Simulation summary

## a shorted capacitor of tetragonal (P4mm) KNbO3 (001) between SrO-ended SrNbO3(001) electrodes, 17 cation planes thick, ending in NbO2, cubic perovskite SrNbO3 strained to fit the film, abrupt single-domain model, at the interface that the polarization points away from
r2SCAN+rVV10 results
remark: not checked against measurements
areal density of Nb(film)–Sr(electrode) contacts: 25.4 per nm²
shortest contact distance between film Nb and electrode Sr atoms: 3.45 Å
mean contact distance between the film's niobium and the electrode's strontium atoms: 3.45 Å
areal density of K(film)–Sr(electrode) contacts: 6.3 per nm²
shortest contact distance between film K and electrode Sr atoms: 4.06 Å
mean contact distance between the film's potassium and the electrode's strontium atoms: 4.06 Å

## [Cu(C₄H₅O₆)(H₂O)₅]+ (solvent: water), octahedral, doublet, ligand bound by 1 carboxyl O, protonated at alcohol O ×2 and carboxyl O; ligand, in any protonation state: L-tartrate
B3LYP-D4/C-PCM with no outer waters results
length of the O–H bond to the most positive H atom: 0.972 Å
zero-point vibrational energy: 596.9 kJ/mol
coordination number of the Cu center: 6

## amorphous InGaZnO4 of low density (5.24 g/cm³), O atom (bonded to 2 In and 1 Zn; 3.98 Å from the defect) at an O vacancy holding one H (charge +1; as H on metal; the missing O was bonded to 2 Ga and 1 Zn; nearest metals Ga at 1.7 Å, Ga at 1.8 Å, Zn at 3.4 Å, Ga at 3.9 Å and In at 3.9 Å)
HSE06 on r2SCAN geometries results
remark: such values missed their lab check; a learned potential made the glass
¹⁷O quadrupolar coupling constant C_Q: 5.66 MHz

## free-standing (011) slab of monoclinic (P21/c) HfO₂ with 8 cation layers, surface loading of 3 NH₃ for every 37 Å² of each face
r2SCAN+rVV10 results
remark: not checked against measurements
tensile surface stress along the 5.09 Å in-plane lattice vector (compression negative): -1.00 N/m
surface stress component perpendicular to the 5.09 Å axis (positive in tension): 0.87 N/m
surface shear stress magnitude along the 5.09 Å cell vector: 0.41 N/m

## RuAl in Pm-3m, Ir on Al's site
DFT-r2SCAN results
remark: it's magnetic in only some functionals
relaxation volume V_rel calculated with a supercell of 216 lattice sites: 2.9 Å³
shortest defect–Ru distance: 2.60 Å
QTAIM charge of the Ir defect atom: -0.49 e
on-site magnetic moment of the Ir point defect, component along the net moment of the supercell: 0.91 μB

## intermediate 1 for Si-N scission in Si(OH)₃-N(SiH₃)₂ (Si3N4 cluster model) by aqueous H₂PO₄⁻, 3 further explicit waters, etchant at 1 mol/L, associative path; at this point: adduct
B3LYP-D4/C-PCM results
Si–N distance to the leaving group: 1.754 Å

## the gas-phase dissociation Zr(OMe)4(OH2)⁻ (in loosely held pieces) → Zr(OMe)3(OH2)⁻ + OCH3
ωB97M-V//ωB97X-D3(BJ) results
remark: not checked against measurements; the ion is at best metastable
dissociation energy (T = 0 K): 4.24 eV

## gaseous CH3CHF2, name: 1,1-difluoroethane
binary-encounter-Bethe (BEB) theory on Hartree-Fock orbitals with an ωB97M-V threshold results
remark: not checked against measurements
total electron-impact ionization cross section Q_ion(15 eV): 0.143 Å²
total electron-impact ionization cross section Q_ion(20 eV): 0.978 Å²
total electron-impact ionization cross section Q_ion(30 eV): 3.04 Å²
total electron-impact ionization cross section Q_ion(50 eV): 5.29 Å²
total electron-impact ionization cross section Q_ion(70 eV): 6.15 Å²
total electron-impact ionization cross section Q_ion(100 eV): 6.45 Å²

## orthorhombic-phase Hf₀.₅Zr₀.₅O₂ with TiN(111) top and bottom electrodes and 5.6 O atoms added per nm², Ti atom (bonded to 3 N at 2.08 to 2.09 Å and 2 O at 2.17 to 2.29 Å; 3.5 Å from the defect's centre; in the electrode's outer plane that the polarization points towards) at F on O's site (2.0 Å into the orthorhombic Hf0.5Zr0.5O2 from the electrode's outer plane that the polarization points towards) in a stack
PBEsol ΔSCF on r2SCAN geometries results
remark: atoms' shifts narrowly missed their lab check; one small model of the interface; the oxide has a head-to-head domain wall
titanium 2p3/2 photoelectron binding energy Eb below the Fermi level, calibrated to one experimental reference line: 455.13 eV
Ti 2p core-level shift (CLS) referenced to the mean binding energy within the electrode in the absence of the defect: -0.47 eV
initial-state Ti 2p CLS vs. the mean electrode-interior line without the defect: -0.32 eV
total minus initial-state Ti 2p core-level shift, both measured from the mean line inside the electrode in the defect-free model: -0.15 eV

## a-InGaO (In:Ga = 1:1), In atom (bonded to 5 O; 3.61 Å from the defect) at an O vacancy holding one H (charge +1; as H on metal; the missing O was bonded to 1 In and 2 Ga; nearest metals Ga at 1.8 Å, Ga at 2.2 Å, In at 2.5 Å, Ga at 2.8 Å and In at 3.6 Å)
HSE06 on r2SCAN geometries results
remark: such values missed their lab check, which had only other elements; a learned potential made the glass
C_Q (e²qQ/h) of ¹¹⁵In: 176 MHz

## the gas-phase dissociation InMe2(OiPr)⁺ → InMe2⁺ + OiPr
ωB97M-V//ωB97X-D3(BJ) results
remark: not checked against measurements
dissociation energy (T = 0 K): 1.17 eV

## wurtzite GaN with Ca on 8.33% of the cation sites and Zr on 8.33% of the cation sites, (0001) film at 0% biaxial strain, one quasi-random Ga40Ca4Zr4N48 cell
DFT-PBEsol results
remark: not checked against measurements
unit-cell parameter a: 3.269 Å
cell length c: 5.232 Å

## an isolated pair of neutral Al and Sn atoms, lowest electronic state found, relative to the separate atoms
scalar-relativistic r2SCAN results
remark: not checked against measurements
E_int at R = 2 Å: 0.355 eV
E_int at R = 2.2 Å: -1.336 eV
E_int at R = 2.4 Å: -2.141 eV

## gas-phase reaction ReF4 → ReF3 + F
CCSD(T)//PBE0-D3(BJ) results
bond strength as the dissociation enthalpy at T = 298 K: 448.0 kJ/mol

## lone Se adatom on free-standing Cairo-pentagonal monolayer PdSe₂
rev-vdW-DF2 results
remark: depends on the cell's size; not checked against measurements
binding energy of the free neutral atom to the sheet (positive if bound): 2.15 eV

## Mo(110)-(2×1) with 0.5 ML of O in threefold hollow sites, surface Mo atom (bonded to 2 O and 10 Mo, and to O of the adsorbate; 1.1 Å below the adsorbate-free surface's top heavy atom; one of 2 alike) beside reacted H2O2 (split into 2 × OH (on Mo)), surface coverage 0.89 nm⁻²
PBEsol ΔSCF on r2SCAN+rVV10 geometries results
remark: other products may be lower
binding energy of the Mo 3d5/2 photoemission line (zero at the Fermi level, calibrated using one measured line): 228.36 eV
Mo 3d5/2 CLS relative to the substrate component: 0.46 eV

## gaseous IrCl4, name: iridium tetrachloride
ωB97M-V//ωB97X-D3(BJ) results
Ir-centred 5d character of the orbital holding the additional electron in the structurally relaxed anion: 64 %
Cl-centred 3p character of the orbital holding the additional electron in the structurally relaxed anion: 35 %
r.m.s. radius of the attached electron's orbital in the geometry-optimised anion: 1.8 Å

## gaseous CoMe⁺, quartet, cation of: methylcobalt
ωB97X-D3(BJ) results
zero-point vibrational energy (ZPVE): 0.937 eV
harmonic frequency of the softest vibrational mode: 545 cm^-1
highest harmonic vibrational frequency: 3168 cm^-1

## amorphous oxide with a metal composition of In:Ga:Zn = 1:2:1, O atom (bonded to 2 Ga and 1 Zn at 1.83 to 2.28 Å), defect-free quenched configuration #2
HSE06 on r2SCAN geometries results
remark: such values missed their lab check; a learned potential made the glass; the sign means little, as η is near 1
¹⁷O quadrupolar coupling constant C_Q: 4.33 MHz

## the aqueous cleavage of the Si-O bond of Si(OSiH3)2(CH3)-OSiH3 (a cluster model of a low-k organosilicate) by HF2⁻ with NH4⁺, 3 further explicit waters, etchant at 1 mol/L, its parts already together, associative path
ωB97M-V/SMD//B3LYP-D4 results
remark: this method missed its lab check
Eel(reactant complex) − Eel(separated reactants): -31.1 kJ/mol
electronic energy of the first transition state (Si-F bond formation) relative to the separated reactants: -8.4 kJ/mol
E_elec rel. to isolated reactants (INT, adduct): -16.6 kJ/mol
electronic energy of the second transition state (Si–O bond breaking with hydrogen transfer) with respect to the isolated reactants: -7.5 kJ/mol
electronic energy of the post-reactive complex measured from the reactants at infinite separation: -34.8 kJ/mol

## amorphous Ga2O3, O atom (bonded to 3 Ga; 3.71 Å from the defect) at an O vacancy (charge 0; the missing O was bonded to 3 Ga; nearest metals Ga at 1.3 Å, Ga at 1.7 Å, Ga at 3.0 Å, Ga at 3.2 Å and Ga at 3.3 Å)
DFT-r2SCAN results
remark: not checked against measurements; a learned potential made the glass; includes a lasting rearrangement of the glass; with the core hole its sign may differ
O 1s BE shift (initial state only) vs. mean O BE of the defect-free film: 0.69 eV
initial-state ΔBE(O 1s) vs. the same atom without the defect: 0.43 eV

## H/Si(001)-(2×1) (fully covered apart from the reacting sites), band of the symmetric Si-Cl stretch of Cl bonded to Si (mixed with the symmetric Ge-Si stretch of Si bonded to two Cl and two Ge; one mode per cell) at the reacting site after the step SiCl2(g) → SiCl2* (at the two atoms of one dimer (bare Ge and bare Ge)), 2.4 nm² surface cell
DFT-PBEsol results
remark: the product may have lower forms
average length of the stretching bonds: 2.058 Å

## CoAl (cobalt aluminide) in Pm3̄m, isolated 1.2 nm thick (110) slab, 6 ML, T = 300 K, I ∥ [11̄0]
DFT-PBEsol results
remark: not checked against measurements
ballistic-limit G/W (chemical potential shift Δμ = -0.2 eV): 8.27 G₀/nm
ballistic-limit G/W (chemical potential shift Δμ = -0.1 eV): 7.72 G₀/nm
ballistic-limit G/W (chemical potential shift Δμ = +0.1 eV): 6.90 G₀/nm
ballistic-limit G/W (chemical potential shift Δμ = +0.2 eV): 8.63 G₀/nm

## wurtzite GaN with Mg on 16.7% of the cation sites and Hf on 16.7% of the cation sites, (0001) film at +2% biaxial strain, one quasi-random Ga32Mg8Hf8N48 cell
DFT (LDA) results
remark: not checked against measurements
open-circuit longitudinal sound velocity along the c axis: 6.21 km/s

## the gas-phase reaction CoCp(CO)(SMe2) → CoCp(CO) + Me2S
a collision-limit estimate on r2SCAN-D4//PBE0-D3(BJ) results
remark: not checked against measurements; a ground state's spin is unsure
log10 of the upper-bound first-order rate constant (s⁻¹) in the high-pressure limit at 200 °C: 7.7
log10 of the upper-bound first-order rate constant (s⁻¹) in the high-pressure limit at 300 °C: 9.8
log10 of the upper-bound first-order rate constant (s⁻¹) in the high-pressure limit at 400 °C: 11.3

## antiparallel bilayer of MoSe2 on WSe2 midway between AbA BaB and AbA CbC stacking, stacking written from the bottom layer up, anion sites capitalized, lattice mismatch fully accommodated by strain
HSE06-D3(BJ) on r2SCAN+rVV10 geometries results
remark: not checked against measurements
electrostatic potential step Δφ across the slab (vacuum above minus below): -23.7 mV

## gas-phase reaction Ti(C5Me5)(OEt)3 → Ti(C5Me5)(OEt)2 + OEt
PBE0-D3(BJ) results
initial-state Ti-O bond length for the ligand that is lost: 1.843 Å
Σ(Wiberg-Mayer bond orders) to the leaving ligand: 0.87
reciprocal of the compliance constant of the bond that breaks: 294 N/m
QTAIM charge of the leaving ligand in the reactant: -0.60 e
non-ZPE-corrected dissociation energy to fragments in their unrelaxed geometries: 420 kJ/mol

## corundum (alumina), Ru_Al defect, μ_tot(q = -1) = 0 μB, μ_tot(q = -2) = 1 μB
DD-r2SCAN results
remark: one charge is never the lowest (negative U); such values missed their lab check
Franck–Condon relaxation energy in charge state -1 after a vertical transition from charge state -2: 1.77 eV
Huang-Rhys parameter for charge state -1, from the relaxed geometry of charge state -2: 24
accepting-mode phonon energy ħΩ for charge state -1, along the -1/-2 configuration coordinate: 66 meV
Franck–Condon relaxation energy in charge state -2 after a vertical transition from charge state -1: 1.75 eV
Huang-Rhys parameter for charge state -2, from the relaxed geometry of charge state -1: 26
accepting-mode phonon energy ħΩ for charge state -2, along the -1/-2 configuration coordinate: 60 meV

## gas-phase dissociation TiMeF → TiMe + F
B2GP-PLYP-D3(BJ)//ωB97X-D3(BJ) results
remark: not checked against measurements
bond dissociation energy (BDE) at 0 K: 6.42 eV

## Pb₂ZrTiO₆ (PZT 50/50) in R3m, Nb_Ti defect
DFT-r2SCAN results
Bader charge of the Nb atom in charge state +1: 2.89 e

## P21/c monoclinic phase of Hf₀.₅Zr₀.₅O₂ with Ti dopants occupying 6.25% of cation sites, epitaxially strained to the (111) plane of the polar phase at -1% biaxial strain, in its own lowest-energy orientation, single Hf₁₅Zr₁₅Ti₂O₆₄ SQS
DFT-r2SCAN results
remark: not checked against measurements; the monoclinic phase is strongly distorted
calculated band gap (counting any defect levels): 3.7 eV

## Si₃H₈ adsorbed on the clean Cu(111) surface, molecular adsorption, coverage 1.14 nm⁻²
r2SCAN+rVV10 results
remark: partly dissociated, with a bond stretched by over 18%
adsorption-induced deformation energy of the surface: 0.19 eV
adsorbate contribution to the deformation energy: 3.58 eV
interaction energy between the deformed adsorbate and the deformed surface: -5.80 eV
non-local dispersion part of the adsorption energy: -0.66 eV